Simulation summary

When NaCdF3 (R3c) is calculated with DFT (r2SCAN), the E(VB) − E(VB−1) is 0.00 eV.
When KAg3Te2 (C2/m) is calculated with r2SCAN+rVV10, the E(VB) − E(VB−1) is 0.08 eV.
We ran r2SCAN+rVV10 on Ba2OS (Pnma) and found that its E(VB) − E(VB−1) is 0.00 eV.
When CsRbTlCl3 (P21/m) is calculated with r2SCAN+rVV10, the E(VB) − E(VB−1) is 0.00 eV.
When Ir3Si7 (Im-3m) is calculated with DFT (r2SCAN), the E(VB) − E(VB−1) is 0.00 eV.
When RbNaTeO4 (P6_3) is calculated with DFT (r2SCAN), the E(VB) − E(VB−1) is 0.00 eV.
When Cs3RbBr4 (Cmmm) is calculated with r2SCAN+rVV10, the E(VB) − E(VB−1) is 0.00 eV.
When AcBiAs2 (Pm) is calculated with r2SCAN+rVV10, the E(VB) − E(VB−1) is 0.80 eV.
We ran DFT (r2SCAN) on Ca2InSbO6 (P21/c) and found that its E(VB) − E(VB−1) is 0.00 eV.
When LiLaZn2H8 (P-3) is calculated with DFT (r2SCAN), the E(VB) − E(VB−1) is 0.00 eV.
We ran DFT (r2SCAN) on Ta3O6N (Cm) and found that its E(VB) − E(VB−1) is 0.12 eV.
We ran DFT (r2SCAN) on Cs3SrCd2F9 (P-3m1) and found that its E(VB) − E(VB−1) is 0.00 eV.
When RbLiPbCl4 (P2_1/m) is calculated with r2SCAN+rVV10, the E(VB) − E(VB−1) is 0.00 eV.
We ran r2SCAN+rVV10 on RbNaSrCl4 (P2_1/m) and found that its E(VB) − E(VB−1) is 0.01 eV.
We ran r2SCAN+rVV10 on NaAg2InCl6 (R3) and found that its E(VB) − E(VB−1) is 0.00 eV.
We ran DFT (r2SCAN) on Mg2ZrS4 (Cmcm) and found that its E(VB) − E(VB−1) is 0.41 eV.
When double perovskite He2CaZrF6 is calculated with DFT (r2SCAN), the E(VB) − E(VB−1) is 0.00 eV.
We ran DFT (r2SCAN) on CaVO2(PO4) (P2_1/c) and found that its E(VB) − E(VB−1) is 0.00 eV.
When Cs2KRhI6 (Fm-3m) is calculated with r2SCAN+rVV10, the E(VB) − E(VB−1) is 0.00 eV.
When K2GeO3 (potassium metagermanate) (Cmc2_1) is calculated with DFT (r2SCAN), the E(VB) − E(VB−1) is 0.00 eV.
When Cd2As3I (C2/c) is calculated with r2SCAN+rVV10, the E(VB) − E(VB−1) is 0.44 eV.
We ran DFT (r2SCAN) on Li3RaP2 (C2/m) and found that its E(VB) − E(VB−1) is 0.17 eV.
We ran DFT (r2SCAN) on CaLa2F8 (C2/m) and found that its E(VB) − E(VB−1) is 0.08 eV.
When Bi2S3 (bismuth trisulfide) (R-3m) is calculated with r2SCAN+rVV10, the E(VB) − E(VB−1) is 0.78 eV.
When Na2HgZnBr6 (R32) is calculated with r2SCAN+rVV10, the E(VB) − E(VB−1) is 0.00 eV.
When Na2BaSnO4 (I-42m) is calculated with DFT (r2SCAN), the E(VB) − E(VB−1) is 0.06 eV.
When KInGe2O6 (C2/c) is calculated with DFT (r2SCAN), the E(VB) − E(VB−1) is 0.00 eV.
We ran DFT (r2SCAN) on Nb12O29(SeO4) (C2) and found that its E(VB) − E(VB−1) is 0.00 eV.
When C8H10Cl2O4Pb2 (P2_1/c) is calculated with r2SCAN+rVV10, the E(VB) − E(VB−1) is 0.16 eV.
When C9H7N3OS (P-1) is calculated with r2SCAN+rVV10, the E(VB) − E(VB−1) is 0.04 eV.
We ran r2SCAN+rVV10 on Rb5PaSe5 (C2/m) and found that its E(VB) − E(VB−1) is 0.00 eV.
When Sr2SiSe4 (Ama2) is calculated with r2SCAN+rVV10, the E(VB) − E(VB−1) is 0.09 eV.